Simulation summary

[DFT (r2SCAN)] Cu1 Ir2 Zn1 in P4mm, (110) surface plane, thickness t = 3.8 Å: electron work function = 4.9 eV
[r2SCAN+rVV10] MnNiCu2 in I-4m2, (100) surface, 3.6 Å film: electron work function = 4.3 eV
[DFT (r2SCAN)] W2SeTe3, Cl substituting for Te (site 1 of 3) in a sheet, 1 in 18 (remark: doubtful): electron work function = 3.4 eV
[TM] Au2 Ni4 Si7, (001) film, thickness ≈ 8 Å, Co substituted for the outermost Ni: electron work function = 4.8 eV
[AM05] Bi2 Ga1 In6, (001) film, around 8 Å in thickness, indices relative to the ordered structure's axes, outermost In exchanged for Sn: electron work function = 3.7 eV
[WC] Al1 Pd2 in Pnma, (100) surface plane, thickness t = 10.8 Å: electron work function = 4.2 eV
[r2SCAN+rVV10] Si2Te3 in P-31m, sheet, 1 layer: electron work function = 4.8 eV
[HSEsol] Nb2 Ta1 W8 in C2/m, (110) surface plane, thickness t = 9.3 Å: electron work function = 3.9 eV